Calculated properties

Compound  System  Theory  Remark  Standard-state Gibbs free energy change (25 °C) [kJ mol⁻¹]
aqueous conversion of [Zn(CH5N)(H2O)5]²⁺ (octahedral, singlet, ligand bound by 1 amine N) to [Zn(CH5N)(H2O)4]²⁺ (trigonal bipyramidal, singlet, ligand bound by 1 amine N)  balanced by liquid water; ligand, in any protonation state: methylamine  ωB97M-V/SMD//B3LYP-D4 with 12 explicit outer waters and a learned potential's vibrations  not checked against measurements; unsure by about 10 kJ/mol  9.0
aqueous conversion of [MoO2(C4H3O6)(OH)(H2O)]²⁻ (distorted octahedral, singlet, ligand bound by 1 alcohol O and 1 carboxyl O, protonated at alcohol O) to [MoO2(C4H3O6)(OH)]²⁻ (octahedral, singlet, ligand bound by 1 alcohol O and 2 carboxyl O, protonated at alcohol O)  balanced by liquid water; ligand, in any protonation state: L-tartrate  LC-ωPBE-D3(BJ)/SMD//B3LYP-D4 with no outer waters  not checked against measurements  -12.8
aqueous conversion of [MoF2(OH)3(H2O)]⁻ (distorted octahedral, triplet) to [MoF2(OH)3]⁻ (trigonal bipyramidal, triplet)  water in the balanced reaction taken as liquid  ωB97M-V/SMD//B3LYP-D4 with no outer waters  not checked against measurements  -9.7
aqueous conversion of [Pb(C3H2O4)(H2O)3] (distorted seesaw, singlet, ligand bound by 1 carboxyl O) to [Pb(C3H2O4)(H2O)] (trigonal pyramidal, singlet, ligand bound by 2 carboxyl O)  balanced by liquid water; ligand, in any protonation state: malonate  ωB97M-V/SMD//B3LYP-D4 with no outer waters  not checked against measurements  -13.7
aqueous conversion of [Bi(H2O)8]³⁺ (square antiprismatic, singlet) to [Bi(H2O)7]³⁺ (capped trigonal prismatic, singlet)  water in the balanced reaction taken as liquid  LC-ωPBE-D3(BJ)/SMD//B3LYP-D4 with no outer waters  not checked against measurements  12.3
aqueous conversion of [Hf(CO3)(OH)2(H2O)3] (pentagonal bipyramidal, singlet, ligand bound by 2 O) to [Hf(HCO3)(OH)3(H2O)2] (octahedral, singlet, ligand bound by 1 O, protonated at O)  balanced by liquid water; ligand, in any protonation state: carbonate  PBE0-D3(BJ)/SMD//B3LYP-D4 with no outer waters  not checked against measurements  -7.0
the aqueous conversion of [Bi(H2PO4)(OH)(H2O)4]⁺ (pentagonal pyramidal, singlet, ligand bound by 1 phosphoryl O, protonated at phosphoryl O ×2) to [Bi(HPO4)(H2O)4]⁺ (octahedral, singlet, ligand bound by 2 phosphoryl O, protonated at phosphoryl O)  balanced by liquid water; ligand, in any protonation state: phosphate  ωB97M-V/SMD//B3LYP-D4 with no outer waters  not checked against measurements  11.1
aqueous conversion of [Ni(H3SiO4)2(H2O)4] (octahedral, triplet, ligand bound by 1 O and 1 OH, protonated at O ×5 and coordinated O) to [Ni(H3SiO4)2(H2O)3] (octahedral, triplet, ligand bound by 2 O and 1 OH, protonated at O ×5 and coordinated O)  balanced by liquid water; ligand, in any protonation state: silicate  PBE0-D3(BJ)/SMD//B3LYP-D4 with no outer waters  not checked against measurements  10.1
aqueous conversion of [Ce(C5H7O2)(H2O)7]²⁺ (tricapped trigonal prismatic, doublet, ligand bound by 2 carbonyl O) to [Ce(C5H7O2)(H2O)6]²⁺ (square antiprismatic, doublet, ligand bound by 2 carbonyl O)  balanced by liquid water; ligand, in any protonation state: acetylacetonate  r2SCAN-D4/SMD//B3LYP-D4 with no outer waters  not checked against measurements; Ce's f orbital was held fixed, which can move it by several kJ/mol  7.0
aqueous conversion of [In(C2H8N2)(OH)(H2O)3]²⁺ (octahedral, singlet, ligand bound by 2 amine N) to [In(C2H8N2)(OH)(H2O)2]²⁺ (trigonal bipyramidal, singlet, ligand bound by 2 amine N)  balanced by liquid water; ligand, in any protonation state: ethylenediamine  PBE0-D3(BJ)/SMD//B3LYP-D4 with no outer waters  not checked against measurements  16.4
the aqueous conversion of [CdF2(OH)(H2O)]⁻ (distorted tetrahedral, singlet) to [CdF2(OH)]⁻ (trigonal planar, singlet)  balanced by liquid water  PBE0-D3(BJ)/SMD//B3LYP-D4 with no outer waters  not checked against measurements  6.5
the aqueous conversion of [Ti(HPO4)(OH)3(H2O)2]⁻ (distorted octahedral, singlet, ligand bound by 1 phosphoryl O, protonated at phosphoryl O) to [Ti(HPO4)(OH)3(H2O)]⁻ (octahedral, singlet, ligand bound by 2 phosphoryl O, protonated at phosphoryl O)  balanced by liquid water; ligand, in any protonation state: phosphate  LC-ωPBE-D3(BJ)/SMD//B3LYP-D4 with no outer waters  not checked against measurements  -9.8
aqueous conversion of [Ru(C6H5O)(H2O)5]²⁺ (octahedral, doublet, ligand bound by 1 phenolic O) to [Ru(C6H6O)(OH)(H2O)4]²⁺ (octahedral, doublet, ligand bound by 1 phenolic OH)  balanced by liquid water; ligand, in any protonation state: phenolate  LC-ωPBE-D3(BJ)/SMD//B3LYP-D4 with no outer waters  not checked against measurements  30.8
the aqueous conversion of [Ti(C2H3O3)(OH)3(H2O)] (octahedral, singlet, ligand bound by 1 alcohol OH and 1 carboxyl O, protonated at coordinated alcohol O) to [Ti(C2H2O3)(OH)2(H2O)2] (octahedral, singlet, ligand bound by 1 alcohol O and 1 carboxyl O)  balanced by liquid water; ligand, in any protonation state: glycolate  ωB97M-V/SMD//B3LYP-D4 with 12 explicit outer waters and a learned potential's vibrations  not checked against measurements; unsure by about 10 kJ/mol  0.0
aqueous conversion of [MoF5(H2O)] (octahedral, doublet) to [MoF5(H2O)2] (capped trigonal prismatic, doublet)  water in the balanced reaction taken as liquid  r2SCAN-D4/SMD//B3LYP-D4 with no outer waters  not checked against measurements  20.5
aqueous conversion of [Fe(C4H5O4)(OH)(H2O)4]⁺ (octahedral, sextet, ligand bound by 1 carboxyl O, protonated at carboxyl O) to [Fe(C4H4O4)(H2O)4]⁺ (octahedral, sextet, ligand bound by 2 carboxyl O)  balanced by liquid water; ligand, in any protonation state: succinate  ωB97M-V/SMD//B3LYP-D4 with no outer waters  not checked against measurements  10.6
the aqueous conversion of [Ga(C2H7NO)(H2O)4]³⁺ (octahedral, singlet, ligand bound by 1 alcohol OH and 1 amine N, protonated at coordinated alcohol O) to [Ga(C2H7NO)(H2O)5]³⁺ (octahedral, singlet, ligand bound by 1 amine N, protonated at alcohol O)  balanced by liquid water; ligand, in any protonation state: ethanolamine  PBE0-D3(BJ)/SMD//B3LYP-D4 with no outer waters  not checked against measurements  12.3
the aqueous conversion of [Sc(C2H5O7P2)(OH)(H2O)3]⁻ (distorted octahedral, singlet, ligand bound by 2 phosphoryl O, protonated at alcohol O and phosphoryl O) to [Sc(C2H4O7P2)(H2O)4]⁻ (octahedral, singlet, ligand bound by 2 phosphoryl O, protonated at alcohol O)  balanced by liquid water; ligand, in any protonation state: 1-hydroxyethane-1,1-diphosphonate  PBE0-D3(BJ)/SMD//B3LYP-D4 with no outer waters  not checked against measurements  11.5
aqueous conversion of [ZrCl3(OH)(H2O)2] (distorted octahedral, singlet) to [ZrCl3(OH)(H2O)3] (capped trigonal prismatic, singlet)  water in the balanced reaction taken as liquid  LC-ωPBE-D3(BJ)/SMD//B3LYP-D4 with no outer waters  not checked against measurements  27.0
aqueous conversion of [Ni(C10H12N2O8)(H2O)]²⁻ (octahedral, triplet, ligand bound by 2 amine N and 3 carboxyl O) to [Ni(C10H12N2O8)]²⁻ (octahedral, triplet, ligand bound by 2 amine N and 4 carboxyl O)  balanced by liquid water; ligand, in any protonation state: ethylenediaminetetraacetate  ωB97M-V/SMD//B3LYP-D4 with 12 explicit outer waters and a learned potential's vibrations  not checked against measurements; unsure by about 10 kJ/mol; a species may have a lower form  4.0
aqueous conversion of [Bi(C2H8N2)(H2O)5]³⁺ (distorted pentagonal bipyramidal, singlet, ligand bound by 2 amine N) to [Bi(C2H9N2)(OH)(H2O)4]³⁺ (pentagonal pyramidal, singlet, ligand bound by 1 amine N, protonated at amine N)  balanced by liquid water; ligand, in any protonation state: ethylenediamine  ωB97M-V/SMD//B3LYP-D4 with no outer waters  not checked against measurements  5.6
aqueous conversion of [MoO(H2O)5]²⁺ (distorted octahedral, singlet) to [Mo(OH)2(H2O)4]²⁺ (octahedral, triplet)  water in the balanced reaction taken as liquid  LC-ωPBE-D3(BJ)/SMD//B3LYP-D4 with no outer waters  not checked against measurements  8.5
aqueous conversion of [Zr(CHO2)(OH)3(H2O)2] (distorted octahedral, singlet, ligand bound by 1 carboxyl O) to [Zr(CHO2)(OH)3(H2O)3] (pentagonal bipyramidal, singlet, ligand bound by 1 carboxyl O)  balanced by liquid water; ligand, in any protonation state: formate  PBE0-D3(BJ)/SMD//B3LYP-D4 with no outer waters  not checked against measurements  37.1
aqueous conversion of [MoO3(C2H4NO2)(H2O)]⁻ (octahedral, singlet, ligand bound by 1 amine N and 1 carboxyl O) to [MoO3(C2H4NO2)]⁻ (trigonal bipyramidal, singlet, ligand bound by 1 amine N and 1 carboxyl O)  balanced by liquid water; ligand, in any protonation state: glycinate  ωB97M-V/SMD//B3LYP-D4 with 12 explicit outer waters and a learned potential's vibrations  not checked against measurements; unsure by about 10 kJ/mol  21.0